Computed values

formula & space group & case & theory & remark & result \\
\hline
alpha-AlF3 & R-3c & Se on F's site & DD-RSH-CAM & an unsure finite-size correction; the carriers may be the host's own; a charge may not be stable; the host's gap may be too wide; this method missed its lab check & transition level above valence band (+5/+4) 3.79 eV; transition level below conduction band (+5/+4) 11.73 eV \\
amorphous In-Zn-O with In:Zn = 1:3 & - & O atom (neighbours Zn at 1.90 Å (which has 4 O), Zn at 1.91 Å (4 O), Zn at 1.96 Å (4 O), In at 2.17 Å (6 O)), defect-free, quenched sample 5, 1 eV broadening, energy scale calibrated to ZnO's measured peak & r²SCAN with a full core hole & such values missed their lab check; a learned potential made the glass & onset of the O K-edge absorption (where the cross-section reaches 0.25 Mb) 532.69 eV; centroid of the O K-edge absorption (over 528 to 548 eV) 538.93 eV; peak energy of the O K-edge absorption (1st of 2 peaks) 534.8 eV; peak energy of the O K-edge absorption (2nd of 2 peaks) 538.0 eV \\